When a Sn_Ga center in ZnInGaO₄ (IGZO) (R3m) (ordered structure, +1 charge state) is calculated with r2SCAN, the interatomic separation r(Sn-O) for the 3 O atoms closest to Sn is 2.00 angstrom, the Sn–O bond-stretching stiffness for each of the 3 O atoms closest to Sn is 13.5 eV/Å², the Sn–O distance (4th nearest O atom) is 2.01 angstrom, the Sn–O stretching force constant for the 4th nearest O atom is 11.8 eV/Å², the Sn–O distance (5th nearest O atom) is 2.03 angstrom and the Sn–O stretching force constant for the 5th nearest O atom is 11.4 eV/Å².
When decomposition of surface-bound SiH₃OC(CH₃)(CHC(CH₃)(O)) to adsorbed acetylacetonate and adsorbed SiH₃ on molybdenum (110) (acac: acetylacetonate) is calculated with harmonic transition-state theory on rev-vdW-DF2 (remark: this method missed its lab check on barriers; it probably has a faster way to split), the log10(k_rev/s⁻¹) at 300 °C, per site at unit coverages is 4.6 and the log10 of the reaction probability per gas-surface collision at 300 °C is 0.0.
When a B_Hf center in monoclinic hafnium(IV) oxide (μ_tot(q = +1) = 2 μB, μ_tot(q = 0) = 1 μB) is calculated with DD-r2SCAN (remark: it has rearranged away from the named sites; the same atoms are lower as another defect), the offset ΔQ of the potential energy curve minima for charge states +1 and 0 is 3.48 amu^½ Å and the largest atomic displacement between the +1 and 0 charge states is 0.15 angstrom.
We ran r2SCAN+rVV10 on SnEt4 adsorbed on hydroxylated α-Al2O3(0001), with 15.3 bridging OH per nm² (undissociated, 0.73 molecules/nm²) and found that its substrate deformation energy E_def,sub is 0.01 eV, its adsorbate distortion energy is 0.07 eV, its interaction energy of adsorbate and substrate frozen in their adsorbed geometries is -0.85 eV and its E_c^nl contribution to E_ads is -0.52 eV.
When a Mo atom (in Cl3MoO; bonded to O and 3 Cl, and to 2 Ru of the surface) of the adsorbed product of the step MoOCl4 → MoOCl3* + Cl* on pristine Ru(0001) (adsorbed at a surface density of 0.99 × 10¹⁴ per cm²) is calculated with r2SCAN on r2SCAN+rVV10 geometries (remark: the product may have lower forms), the ground-state q_Bader(Mo) is 1.50 e, the Bader charge on core-ionised Mo, counting the hole's positive charge is 1.08 e and the Bader electron gain ΔN of the adsorbate in response to core ionization (overestimates the transferred charge) is 1.23.
When Br_S in free-standing monolayer 1T-ZrS₂ is calculated with rev-vdW-DF2 (remark: depends on the cell's size; a lower bound, as the guest's own compounds aren't counted; not checked against measurements), the neutral defect formation energy under Zr-rich conditions, with μ_Br referenced to solid Br is -2.27 eV and the neutral defect formation energy under S-rich conditions, with μ_Br referenced to solid Br is 0.08 eV.
When the gas-phase dissociative ionization e⁻ + ZnHMe → ZnMe⁺ + H + 2 e⁻ is calculated with ωB97M-V//ωB97X-D3(BJ) (remark: not checked against measurements), the 0 K thermochemical threshold energy is 10.66 eV.
When gaseous IrH2 (name: iridium dihydride) is calculated with PBE0-D3(BJ)//ωB97X-D3(BJ) (remark: not checked against measurements; a ground state's spin is unsure), the electron affinity (adiabatic) is 0.82 eV and the vertical photodetachment energy of the anion is 0.81 eV.
When the reaction O-H* + BBr3 → O-BBr2* + HBr (first ligand exchange) on silanol-terminated SiO₂(101) in the α-cristobalite structure, α_OH = 4.9 OH/nm² (single silanols only) (1.63 nm² simulation cell) is calculated with RPBE//r2SCAN+rVV10 (remark: not checked against measurements), the ΔE_ads before reaction (negative if bound) is 0.15 eV, the energy of reaction between isolated reactants and isolated products is -0.27 eV, the overall reaction energy at the best site found, separated reactants to separated products is -0.30 eV, the reaction energy from separated reactants to adsorbed products, before desorption is -0.27 eV and the E_des of the gaseous product is 0.00 eV.
When the aqueous species NiI(H₂O)₅⁺ (geometry: octahedral, multiplicity: 3) is calculated with B3LYP-D4/C-PCM with no outer waters, the O-H bond distance (most positive H) is 0.972 angstrom, the ZPE correction is 325.8 kJ mol⁻¹ and the coordination number of Ni is 6.
We ran scalar-relativistic r2SCAN on a free pair of neutral neon and hafnium atoms (lowest-energy electronic solution found, interaction potential in units of the bare nucleus–nucleus Coulomb energy) (remark: not checked against measurements) and found that its screening function Φ(R = 0.6 Å) is 0.0330 and its screening function Φ(R = 0.7 Å) is 0.0218.
When the gas-phase DEA pathway of SnCl₃(NH₂) with SnCl₃⁻ as the ionic fragment and NH₂ as the neutral fragment is calculated with PBE0-D3(BJ)//ωB97X-D3(BJ) (remark: not checked against measurements), the 0 K thermochemical threshold energy is -1.11 eV.
We ran r2SCAN+rVV10 on the band of the antisymmetric deformation of CH3 bonded to Si (6 modes per cell) at the reacting site after the step C-H* + SiMe3(NMe2) → C-SiMe3* + HNMe2 on H/diamond(111) (one H on each outermost C) (slab model with a cell area of 0.9 nm²) (remark: not checked against measurements; the product may have lower forms) and found that its IR band intensity per simulation cell (electric field along the surface normal) is 5.0 km/mol.
When gaseous Mo(allyl)(CO)2 (name: (allyl)dicarbonylmolybdenum) is calculated with ωB97M-V//ωB97X-D3(BJ) (remark: a ground state's spin is unsure), the cation relaxation energy (E_relaxed − E_neutral geometry) is -0.65 eV and the energy change of the anion on relaxation from the neutral geometry is -0.25 eV.
When the N site occupied by O in a stack of amorphous HfO₂ between two TaN(001) contacts (electrode site coordinated to 6 Ta, 4.5 Å in from interface 1, density per area 8.0×10¹³ cm⁻²) is calculated with HSE06 (remark: one site in one model; only its sign was checked against measurements), the ΔΦ_e, positive for increasing effective work function is 0.02 eV.
When an O atom (bonded to 4 In; 3.52 Å from the defect) at an O vacancy holding one H (charge +1; as H on metal; the missing O was bonded to 3 In; nearest metals In at 2.0 Å, In at 2.1 Å, In at 2.2 Å, In at 3.7 Å and In at 3.7 Å) in non-crystalline In-Ga oxide of metal composition In:Ga = 3:1 is calculated with r2SCAN (remark: such values missed their lab check; a learned potential made the glass; the sign means little, as η is near 1), the NQCC C_Q for ¹⁷O is 2.59 MHz and the quadrupole asymmetry parameter η is 0.92.